Calculated properties

According to PBEsol on HSE06 geometries, a vacancy of Hf next to a vacancy of O in monoclinic HfO2 (space group P21/c) (charge -3, spin 1/2, on the O site with 3 Hf at a mean 2.08 Å, about C1 symmetry) has an integrated spin density summed over all Hf sites of 0.68 electrons and an integrated spin density summed over all O sites of 0.32 electrons.